Calculated properties

## Hg$_{2}$Mg$_{3}$S$_{4}$Se in R3m, #160, +3% shear strain between [11-20] and [0001]
SCAN results
theoretical smallest direct gap: 0.795 eV

## potassium hafnium telluride (KHfTe$_{2}$) in R3m, #160
r2SCAN meta-GGA results
mass density: 6.300 g/cm^3
average nearest-neighbor distance: 3.055 angstrom
a-axis lattice constant: 4.133 angstrom
length of lattice vector c: 25.28 angstrom
average distance from the Hf site to its 6 nearest neighbors: 2.926 angstrom

## titanium vanadium telluride (TiV$_{3}$Te$_{8}$) in R$\bar{3}$m, #166, spins up-up-down
rVV10 results
net spin moment: 0.13 μ_B/atom

## V$_{2}$SSe$_{3}$ in Pmm2, #25
HSE06+D3(BJ) results
maximum atom-resolved spin moment: 1.318 μB

## Mn$_{2}$IrRh$_{2}$PtAl$_{2}$ in P$\bar{4}$m2, #115, P-4m2 order with 33% unlike pairs
HSE06 hybrid DFT results
theoretical band-gap energy: 0.00 eV

## intermetallic MnFe$_{11}$Ir$_{4}$ in Pm$\bar{3}$m, #221, +1.6% biaxial strain in the (001) plane
r2SCAN meta-GGA results
V/N: 13.0 Å³/atom

## Cs$_{5}$AuO$_{2}$Te in P4/mmm, #123, +1.5% uniaxial strain along [001]
SevenNet-l3i5 (machine-learned potential) results
energy relative to the unstrained structure: 0.708 meV/atom
stress along the uniaxial loading direction (positive for tension): 0.357 GPa

## Nb2CoSb in P21/m
DFT (PBEsol) results
net spin moment: 0.18 μ_B/atom